DFT results

## Ti6C2O (#136)
CHGNet 0.3.0 (machine-learned potential) results
remark: without LO-TO splitting
ω_max(Γ): 518 cm⁻¹

## In7Te10 (#155)
evGW0@PBEsol results
calculated energy band gap: 1.82 eV